Compound, Symmetry, Method, Remark, ΔH_mix relative to SnPbSe2 (P4/mmm) and SnPbS2 (P4/mmm) [meV atom⁻¹]
SnPbSeS, "I-4m2, #119", WC, doubtful: it includes the strain energy of another functional's geometry, 8.654